Computed values

formula, symmetry, system, theory, remark, result
aqueous-phase scission of the silicon–oxygen bond in Si(OH)F2-OSiH3 (a molecular model for SiO2) by the OH⁻ ion, -, "6 additional explicit water molecules, 1 M etchant, associative mechanism", PBE0-D3(BJ)/SMD//B3LYP-D4, this method missed its lab check, Gibbs energy of the product complex relative to the separated reactants (25 °C) -37.2 kJ/mol
amorphous indium-gallium oxide (3:1 In:Ga), -, "Ga atom (bonded to 4 O; 2.34 Å from the defect) at interstitial H (charge -1; as a hydroxyl; nearest metals Ga at 2.3 Å, In at 2.6 Å, In at 2.8 Å, Ga at 3.0 Å and In at 3.3 Å)", DFT-r2SCAN, "such values missed their lab check; a learned potential made the glass; the structure isn't a minimum in HSE06; it may ionize in a larger cell; metals trap two of the electrons, and in HSE06 such forms are almost never as stable as charge +1; includes a lasting rearrangement of the glass", quadrupole coupling C_Q of ⁷¹Ga -13.2 MHz; field-gradient asymmetry η 0.56
SiBr2I2* → SiBrI2* + Br* on Si-terminated HfSi(210) (b < c < a), -, -, harmonic transition-state theory on rev-vdW-DF2, this method missed its lab check on barriers; it probably has a faster way to split, "log10 of the backward rate constant in s⁻¹ (300 °C, per site at unit coverages) 7.1; log10 of the reaction probability per collision from the gas (300 °C) 0.0"
α-cristobalite SiO2(101) slab terminated by 4.9 single Si–OH groups per nm² of surface, -, "etch step (*NH)Si(CH3)3 + HF(g) → *NH2 + SiF(CH3)3(g) (HF breaking the last Si-N back bond), 1.63 nm² surface cell", HSE06-D3(BJ)//r2SCAN+rVV10 with a ωB97M-V cluster correction, r2SCAN+rVV10 missed its lab check on barriers; a higher saddle may lie on the way; the saddle covers only a later part of the step; the saddle covers only part of the step, reverse barrier (from the adsorbed products) 0.94 eV
the gas-phase oxidative addition RhCl(PF3) + HBr → RhHBrCl(PF3), -, -, ωB97X-D3(BJ), -, Hirshfeld charge on the Rh in the first reactant 0.35 e; Br-H distance (reacting bond in the second reactant) 1.42 Å; Br-H Mayer bond order (reacting bond in the second reactant) 0.99; Hirshfeld charge on the Br in the second reactant -0.10 e
diamond cubic Si, -, "germanium–silicon complex (Ge_Si–Si_i), M_tot = 1 μ_B at q = +1, M_tot = 0 μ_B at q = 0, metastable state at q = 0", HISS, one charge is never the lowest (negative U); it has rearranged away from the named sites; this method missed its lab check, transition level above valence band (+1/0) 0.94 eV; transition level below conduction band (+1/0) 0.48 eV
hexagonal La2O3, P-3m1, "Ge on La's site next to Y on La's site, charge -3", DFT-r2SCAN, such values missed their lab check, "initial-state O 1s binding-energy shift from the perfect crystal (one atom 1.2 Å from the defect's centre) -0.75 eV; initial-state O 1s binding-energy shift from the perfect crystal (one atom 2.3 Å from the defect's centre) -0.61 eV; initial-state O 1s binding-energy shift from the perfect crystal (one atom 3.1 Å from the defect's centre) -0.39 eV; initial-state O 1s binding-energy shift from the perfect crystal (one atom 3.2 Å from the defect's centre) 0.42 eV; initial-state O 1s binding-energy shift from the perfect crystal (one atom 3.4 Å from the defect's centre, the lower in value of 2 sorts there) -0.43 eV; initial-state O 1s binding-energy shift from the perfect crystal (one atom 3.4 Å from the defect's centre, the higher in value of 2 sorts there) -0.36 eV"
polar o-Hf0.5Zr0.5O2 co-doped with cation-site La (6.25%) and anion-site Cl (3.12%), -, "σ = 0, Hf15Zr15La2O62Cl2 SQS (one configuration), lowest path found for P reversal of 32 f.u., no constraint on the path", HSE06 on r2SCAN+rVV10 geometries, not checked against measurements, switching barrier 44.7 meV per formula unit
BP, "F-43m, #216", "cleavage fracture on (111) planes, d = 1.96 Å between the separated layers, B outer layer on one surface and P on the opposite one, reconstructed over a 3.21 × 5.55 Å lateral cell", PBEsol on rescaled r2SCAN geometries, not checked against measurements; may depend on the slab's thickness, "relaxed work of separation (both faces together, for the lowest structure found in r2SCAN) 4.63 J/m²"
the fourth transition state in the aqueous cleavage of the Si-O bond of Si(CF3)(OH)2-OSiH3 (a cluster model of a low-k film or a silane's monolayer) by water (helped by H3PO4), -, "3 further explicit waters, etchant at 1 mol/L, associative path; at this point: Si-O breaks", ωB97M-V/SMD//B3LYP-D4, -, Si-O Wiberg bond order (bond to the leaving group) 0.18; intrinsic atomic orbital charge on the central Si 1.75 e; intrinsic atomic orbital charge on the leaving O -0.87 e
reconstructed bare monoclinic HfO2(001) with O then replaced by S at 2.8 per nm², -, "recoil ejection of HfS from the surface, HfS with its bridging ligands kicked collectively along the outward normal, 4 Hf–O + 1 Hf–S + 1 S–Hf bonds to the surface, Hf depth 1.16 Å below the top atom, cell area 1.06 nm², 0 K", PBEsol on r2SCAN geometries, not checked against measurements, frozen-atom removal energy (to take neutral HfS far away with every atom frozen) 19.01 eV
the reaction SiHCl3* → SiCl3* + H* on Si-terminated Mo3Si(110) precovered with 11.8 N per nm², -, 1.35 nm² cell, harmonic transition-state theory on RPBE//rev-vdW-DF2, "the surface itself rearranges; the layer rearranges into a lower form than its reference; the layer has a lower arrangement that the search missed; counts from the reactant's rearranged layer; may include a further rebuilding of the surface; the reactant is unbound in this method, so this means little", log10 of the forward rate constant in s⁻¹ (200 °C) 6.7; log10 of the forward rate constant in s⁻¹ (300 °C) 7.6; log10 of the forward rate constant in s⁻¹ (400 °C) 8.3
N_O defect near the interface between amorphous SiO2 and the amorphous InGaZnO4 beneath it, -, "z = 0.3 Å into a-SiO2 (z = 0 at interface 1), bonding neighbors: 1 In, 1 Si, 1 Zn", HISS, one site in one model; shallow levels aren't counted; includes a wider rearrangement of the stack; a more oxidized form may be more stable; its depth differs with its charge, stable charge with the Fermi level at the VBM of amorphous InGaZnO4 5 e; stable charge with the Fermi level at the CBM of amorphous InGaZnO4 -1 e
"aqueous-phase rupture of the Ge–O linkage in Ge(OH)F2-OSiH3, a cluster mimicking the oxide on SiGe, by the OH⁻ anion", -, "3 additional explicit water molecules, 1 M etchant, associative mechanism", PBE0-D3(BJ)/SMD//B3LYP-D4, this method missed its lab check, "Gibbs energy of the reactant complex relative to the separated reactants (25 °C) -27.9 kJ/mol; Gibbs energy of the first transition state relative to the separated reactants (Ge-O forms, 25 °C) -11.1 kJ/mol; Gibbs energy of the first intermediate relative to the separated reactants (adduct, 25 °C) -19.8 kJ/mol; Gibbs energy of the second transition state relative to the separated reactants (2 H transfers, 25 °C) -17.4 kJ/mol; Gibbs energy of the second intermediate relative to the separated reactants (adduct, 25 °C) -86.9 kJ/mol; Gibbs energy of the third transition state relative to the separated reactants (Ge-O forms, 25 °C) -55.8 kJ/mol"
wurtzite GaN, -, "manganese–phosphorus complex (Mn_Ga–P_N), charge +2, spin 1, about C3v symmetry, nucleus: Mn with 3 N at 1.80 Å and 1 P at 2.16 Å, part of the defect and with the most spin", r2SCAN on HSE06 geometries, -, net spin on the atom (in its Voronoi cell) 2.046 electrons
single Cr adatom at a close-packed step on the Al(100) surface, -, -, r2SCAN+rVV10, this method missed its lab check on barriers, "hopping barrier on the upper terrace 0.644 eV; hopping barrier along the step's foot 0.344 eV; barrier for descending the step by a hop, from its upper edge 0.935 eV; Ehrlich-Schwoebel barrier by a hop (descent saddle less terrace saddle) 0.262 eV; barrier for descending the step by exchange, from its upper edge 0.468 eV; Ehrlich-Schwoebel barrier by exchange (descent saddle less terrace saddle) -0.206 eV"